Calculated properties

With r²SCAN, we obtain for Y4AsSe3 (space group Cmmm) an yttrium 4d occupation number per atom of 2.1, an arsenic 4s occupation number per atom of 1.5, an arsenic 4s band centre (filled states only, Fermi level at zero) of -11.77 eV, an arsenic 4p occupation number per atom of 3.9, an arsenic 4p band centre (filled states only, Fermi level at zero) of -3.62 eV and a selenium 4p occupation number per atom of 4.6. With r²SCAN, we obtain for Sc6Zn2Al (space group Immm) a scandium 3d occupation number per atom of 1.9, a scandium 3d band centre (filled states only, Fermi level at zero) of -1.11 eV, a zinc 3d occupation number per atom of 9.9, a zinc 3d band centre (filled states only, Fermi level at zero) of -7.31 eV, an aluminum 3p occupation number per atom of 3.0 and an aluminum 3p band centre (filled states only, Fermi level at zero) of -1.92 eV. With r2SCAN+rVV10, we obtain for C13H15FN2O3 (space group P-1) a carbon 2p occupation number per atom of 2.8, a normalized first moment of the occupied C 2p projected density of states about the VBM of -4.68 eV, a hydrogen 1s occupation number per atom of 0.7, a normalized first moment of the occupied H 1s projected density of states about the VBM of -5.07 eV, an oxygen 2p occupation number per atom of 4.5 and a normalized first moment of the occupied O 2p projected density of states about the VBM of -3.05 eV. Calculations on BaIn2Ge2 (space group Pnma) with r²SCAN yield a barium 5p occupation number per atom of 6.0, a barium 5p band centre (filled states only, Fermi level at zero) of -14.66 eV, an indium 5s occupation number per atom of 1.1, an indium 5s band centre (filled states only, Fermi level at zero) of -6.34 eV, an indium 5p occupation number per atom of 2.0 and an indium 5p band centre (filled states only, Fermi level at zero) of -4.05 eV.